First-principles data

According to r2SCAN molecular dynamics, the recoil ejection of TiO2 from the surface of initially bare TiN(100), then modified (added O: 5.6 per nm²) (kick along the outward normal to the group TiO2 as a whole with ligands that it shared with its neighbours, which has 2 Ti-N and 2 O-Ti bonds to the surface and whose Ti lies 1.04 Å below the highest atom, 0.71 nm² cell at 0 K, one trajectory after a recoil of 16.89 eV) has a kinetic energy of the TiO$_{2}$ centre-of-mass motion normal to the surface after 8.41 fs of 14.44 eV, a kinetic energy of the TiO$_{2}$ centre-of-mass motion normal to the surface after 17.26 fs of 10.78 eV, a kinetic energy of the TiO$_{2}$ centre-of-mass motion normal to the surface after 28.59 fs of 7.58 eV, a kinetic energy of the TiO$_{2}$ centre-of-mass motion normal to the surface after 40.54 fs of 5.60 eV, a kinetic energy of the TiO$_{2}$ centre-of-mass motion normal to the surface after 56.41 fs of 4.03 eV and a kinetic energy of the TiO$_{2}$ centre-of-mass motion normal to the surface after 73.26 fs of 2.99 eV.